Calculated properties

HSE06 gives a (11-20)-oriented surface of PdNi5 (No. 187) (film thickness 5.1 Å) a net magnetic moment μ of 0.8 μB per atom.
PBEsol predicts that CoPt5 (P-62m) has a net magnetic moment μ of 0.7 μB per atom.
HSE06 predicts that a (001)-oriented surface of beta-BiFeO3 (film thickness 10.7 Å) (remark: not the ground state) has a net magnetic moment μ of 1.0 μB per atom.
PBEsol predicts that the (10-10) surface of Fe2Si (P-62m) (11.1 Å film) has a net magnetic moment μ of 1.3 μB per atom.